First-principles data

According to ωB97M-V/SMD//B3LYP-D4 with no outer waters, the [Co(C2H7NO)(H2O)4]2+ cation in aqueous media (octahedral, quartet, ligand bound by 1 alcohol OH and 1 amine N, protonated at coordinated alcohol O; ligand, in any protonation state: ethanolamine) has a Wiberg bond index (WBI) for Co–N(amine) of 0.23, a Wiberg bond order from Co to the ligand's alcohol OH of 0.14, a lowest Co–H2O bond order (Wiberg) of 0.15 and a largest Co–water Wiberg bond order of 0.16.